| formula | space group | case | theory | remark | result |
|---|---|---|---|---|---|
| TaSi2 | P6222 | K on the Ta site (KTa), rich limits set by the pure elements or spontaneous vacancies, ignoring other compounds | optB86b-vdW on r2SCAN geometries | not checked against measurements | dissolution energy of K from bulk K (Ta-rich) 6.26 eV; dissolution energy of K from bulk K (Si-rich) 4.90 eV |
| AuAl2 | Fm-3m | interstitial Br atom (Br_i), most stable site, Br next to 4 Al and 1 Au, host Au displaced off the lattice sites, Br taken from Br2 gas | RPBE on rescaled r2SCAN geometries | not checked against measurements; the lowest interstitial has a host atom off its site, which may take a high barrier to reach; in the undisturbed crystal it would dissolve less, bind to vacancies much more strongly and perhaps move faster | solution energy without ZPE correction 3.17 eV; zero-point-corrected dissolution energy (zero-point term from r²SCAN) 3.18 eV |
| an extra Co atom in densified amorphous SiO2 | - | charge 0, mean over cells' lowest sites | HSE06 on r2SCAN geometries | not checked against measurements; the glass is a bond-switching model | solution energy with a gas-phase Co atom as reference -0.96 eV |
| TaB2 | P6/mmm | interstitial Cd atom (Cd_i) | PBEsol on r2SCAN geometries | not checked against measurements; it pushes an atom of B off its site | dissolution energy of Cd, referenced to bulk Cd 11.37 eV |